Cs2NaAlCl6 (No. 225), biaxial ε_∥ = -2%, (001) plane by SevenNet-l3i5 (machine-learned potential) -> volume 28 Å³ per atom
Sn2GePb (No. 6) by PBE -> volume 35 Å³ per atom
Ta3Mo2VC6 (No. 6) by SevenNet-0 (machine-learned potential) -> volume 11 Å³ per atom
CoNi3Si8 (No. 65), biaxial ε_∥ = -0.5%, (001) plane by MACE-MPA-0 (machine-learned potential) -> volume 13 Å³ per atom
diniobium carbide (No. 164) by PBE -> volume 14 Å³ per atom
NbMoSe2Te2 (No. 187), at 4.5 GPa by LDA -> volume 20 Å³ per atom
Ga2PAs (Cm) by r²SCAN -> volume 21 Å³ per atom
Ca2RuH6 (No. 225) by PBE -> volume 10 Å³ per atom
ordered InSe0.5S0.5 (No. 6), uniaxially strained by -3% along [100] by MACE-MPA-0+D3(BJ) (machine-learned potential) -> volume 28 Å³ per atom
BaSrScNbO6 (No. 129) by PBE -> volume 14 Å³ per atom
ZnV2P4O14 (No. 2) by PBEsol+U -> volume 11 Å³ per atom
Sr2PbSnO6 (No. 123) by PBE -> volume 15 Å³ per atom